DFT results

With r2SCAN+rVV10, we obtain for the Ni3Si(111) [Pm-3m]/MoSe2(0001) [P63/mmc] interface, fit 2 a minimum atom–atom distance between film and substrate of 2.37 Å and an interfacial dipole of 0.589 eV.
Calculations on the Na(100) [Im-3m]/YPtSb(100) [F-43m] interface with r2SCAN+rVV10 yield a minimum atom–atom distance between film and substrate of 2.95 Å and an interfacial dipole of -1.15 eV.
Calculations on the Au(111) [Fm-3m]/BaAl2O4(0001) [P6322] interface with r2SCAN+rVV10 yield a minimum atom–atom distance between film and substrate of 2.50 Å and an interfacial dipole of 0.795 eV.
Calculations on the NiB(111) [Cmcm]/AlGaN2(110) [Pmc21] [wurtzite (10-10)] interface, fit 2 with r2SCAN+rVV10 yield a minimum atom–atom distance between film and substrate of 1.46 Å and an interfacial dipole of 0.950 eV.
With r2SCAN+rVV10, we obtain for Im-3m Ta(111) on R-3m RbDyS2(0001) a minimum atom–atom distance between film and substrate of 3.73 Å and an interfacial dipole of 2.12 eV.
With r2SCAN+rVV10, we obtain for the Pt3Si(10-1) [C2/m]/PtO2(100) [Pnnm] interface a minimum atom–atom distance between film and substrate of 1.67 Å and an interfacial dipole of -1.55 eV.
Calculations on the Ta3AlC2(0001) [P63/mmc]/LiZnP(110) [F-43m] interface with r2SCAN+rVV10 yield a minimum atom–atom distance between film and substrate of 2.52 Å and an interfacial dipole of 1.92 eV.
With r2SCAN+rVV10, we obtain for C2/m Lu2Si2O7(110) on Fdd2 Sr3P4(100) a minimum atom–atom distance between film and substrate of 2.52 Å.